DFT results

DFT (r2SCAN) gives GdFe₂B₂(1 0 0) surface (I4/mmm) (t_film = 5.4 Å) a vacuum work function of 3.96 eV.
r²SCAN+rVV10 gives HfCoSi(1 0 0) surface (I4/mmm) (t_film = 3.7 Å) a vacuum work function of 4.57 eV.
DFT (r2SCAN) gives TaVSi(1 0 0) surface (P4/nmm) (t_film = 5.3 Å) a vacuum work function of 4.47 eV.
TM predicts that Ti₃Ru₂Sn₃(101̄0) surface (P6̄2m) (t_film = 6.3 Å) has a vacuum work function of 4.30 eV.
DFT (r2SCAN) gives a film, in (001) orientation, of HfTi₂Sb (approximately 8 Å thick, indexed in the ordered unit cell, with Nb on the outermost Ti sites) a vacuum work function of 4.23 eV.
r²SCAN+SOC predicts that SrLaAgIn(1 1 0) surface (F4̄3m) (t_film = 8.2 Å) has a vacuum work function of 3.13 eV.
When NbN (phase not stated) is measured, the work function is 3.92 eV. DFT (LDA) predicts that the (110) surface of NbN (I41md) (4.1 Å film) has a vacuum work function of 3.20 eV.
TM predicts that the (110) surface of AuAg5 (P4/mmm) (4.1 Å film) (remark: doubtful) has a vacuum work function of 4.57 eV.
SG4 predicts that Sc₅PtAu₄(1 0 1) surface (P4/mmm) (t_film = 13.2 Å) has a vacuum work function of 3.47 eV.
DFT-PBEsol gives RuPt₂Au(112̄0) surface (R3̄m) (t_film = 8.3 Å) a vacuum work function of 5.15 eV.
DFT-PBEsol predicts that Ni₃AgSn₃(0 1 0) surface (Cm) (t_film = 10.2 Å) has a vacuum work function of 4.54 eV.
DFT (r2SCAN) gives a sheet of HfZr2Se2Te4 (Cm) (2 layers) a vacuum work function of 4.96 eV.
DFT-PBEsol gives Ta₄TiC₅(0 1 0) surface (Immm) (t_film = 4.4 Å) a vacuum work function of 3.41 eV.
DFT-PBEsol gives Nb₅Mo(0 1 0) surface (Cmmm) (t_film = 20.5 Å) a vacuum work function of 4.60 eV.
DFT (r2SCAN) gives Ru₃PtAl₄(112̄0) surface (R3̄m) (t_film = 10.5 Å) a vacuum work function of 4.76 eV.
HISS predicts that Ba₃Pd₂Cu₂(0 1 0) surface (C2/m) (t_film = 6.6 Å) has a vacuum work function of 2.77 eV.
DFT (r2SCAN) predicts that Ba₂IrO₄(1 0 0) surface (I4/mmm) (t_film = 10.0 Å) has a vacuum work function of 3.17 eV.
r²SCAN+D3(BJ) predicts that a nanosheet of Nb₂CSTe (P3m1) (3-layer) (remark: doubtful) has a vacuum work function of 5.91 eV.
DFT (r2SCAN) predicts that the (11-20) surface of Ir2CoZn (R3m) (4.0 Å film) has a vacuum work function of 4.26 eV.
HSE12s gives NbPt₂Pd₆(1 0 0) surface (C2/m) (t_film = 11.1 Å) a vacuum work function of 4.75 eV.
MS1 gives a film, in (101) orientation, of Mg₄GaSn (parent-cubic {111} orientation, thickness of about 11 Å, with replacement of the outermost magnesium by cadmium) a vacuum work function of 4.28 eV.
HSE12 predicts that Ag₄CuIn(112̄0) surface (P3m1) (t_film = 7.3 Å) has a vacuum work function of 4.08 eV.
DFT-PBEsol predicts that YRh₂As₂(1 0 0) surface (P4/nmm) (t_film = 4.2 Å) has a vacuum work function of 4.37 eV.
DFT (r2SCAN) predicts that Ca₄LaSe₅(1 0 0) surface (I4/mmm) (t_film = 8.3 Å) has a vacuum work function of 2.40 eV.
DFT (r2SCAN) predicts that SrNi₄In₂(1 0 1) surface (I4/mcm) (t_film = 13.8 Å) has a vacuum work function of 3.53 eV.
mBEEF gives In₄SnTe₅(1 1 0) surface (I4/mmm) (t_film = 12.4 Å) a vacuum work function of 4.59 eV.
hybrid DFT (HSE06) gives a film, in (110) orientation, of YScAgCu (~10 Å thick) a vacuum work function of 3.42 eV.
DFT-PBEsol predicts that TiTaO₄(0 0 1) surface (P2₁/c) (t_film = 10.1 Å) (remark: doubtful) has a vacuum work function of 3.98 eV.
vdW-DF predicts that La₃NiCu₃(1 0 0) surface (C2/m) (t_film = 10.0 Å) has a vacuum work function of 2.49 eV.
SOGGA gives the (010) surface of AgCuAl (P21/m) (11.0 Å film) (remark: doubtful) a vacuum work function of 4.69 eV.
DFT-PBEsol gives Ir₄CoAl₅(1 1 0) surface (P4/mmm) (t_film = 6.3 Å) a vacuum work function of 5.07 eV.
HISS+SOC gives the (110) surface of ScPdAuZn (F-43m) (6.8 Å film) a vacuum work function of 4.10 eV.